TiSi2O6 [C2/c], electrons by r2SCAN + SOC (remark: The electrons are so heavy that they may hop rather than move in bands, which the calculation assumes) → 300 K Seebeck coefficient when doped to 1e+18 carriers per cubic centimeter -785 uV/K, 300 K Seebeck coefficient when doped to 1e+19 carriers per cubic centimeter -586 uV/K, 300 K Seebeck coefficient when doped to 1e+20 carriers per cubic centimeter -387 uV/K, 300 K Seebeck coefficient when doped to 1e+21 carriers per cubic centimeter -184 uV/K
La2TeS2 [P-3m1], electrons by HSE06 + SOC → 300 K Seebeck coefficient when doped to 1e+18 carriers per cubic centimeter -477 uV/K, 300 K Seebeck coefficient when doped to 1e+19 carriers per cubic centimeter -282 uV/K, 300 K Seebeck coefficient when doped to 1e+20 carriers per cubic centimeter -112 uV/K, 300 K Seebeck coefficient when doped to 1e+21 carriers per cubic centimeter -39 uV/K
Sb2Te3 [P-3m1], holes by HSE06 + SOC → 300 K Seebeck coefficient when doped to 1e+18 carriers per cubic centimeter 219 uV/K, 300 K Seebeck coefficient when doped to 1e+19 carriers per cubic centimeter 110 uV/K, 300 K Seebeck coefficient when doped to 1e+20 carriers per cubic centimeter 101 uV/K, 300 K Seebeck coefficient when doped to 1e+21 carriers per cubic centimeter 48 uV/K
orthorhombic Cd2MgS3 [Imm2], valence-band holes by HSE06 + SOC → 300 K Seebeck coefficient when doped to 1e+18 carriers per cubic centimeter 558 uV/K, 300 K Seebeck coefficient when doped to 1e+19 carriers per cubic centimeter 364 uV/K, 300 K Seebeck coefficient when doped to 1e+20 carriers per cubic centimeter 196 uV/K, 300 K Seebeck coefficient when doped to 1e+21 carriers per cubic centimeter 82 uV/K